Simulation summary

1. amorphous SiO2 with 4.1 OH per nm², reaction O-H* + AlMe3 → O-AlMe2* + CH4 (AlMe3 = trimethylaluminium) at a full inhibitor layer of (dimethylamino)trimethylsilane (bound by SiMe3(NMe2) + H* → SiC3H9* + C2H7N; 2.8 per nm²), less one molecule per cell,, 1.45 nm² cell, gas at 10 Pa: transition-state theory on r²SCAN+rVV10 (remark: not checked against measurements; one patch of a glass that a learned potential made; the slab has a lower form; with estimated vibrations) Arrhenius activation energy of the reaction from the adsorbed state (250 °C) 0.62 eV, log10 of the prefactor of the reaction from the adsorbed state in s⁻¹ (250 °C) 13.1, log10 of the rate constant of the reaction from the adsorbed state in s⁻¹ (250 °C) 7.1, log10 of the reverse rate constant in s⁻¹ (250 °C) -11.8, Arrhenius activation energy of desorption of the gaseous product (250 °C) 0.09 eV, log10 of the prefactor of desorption of the gaseous product in s⁻¹ (250 °C) 12.9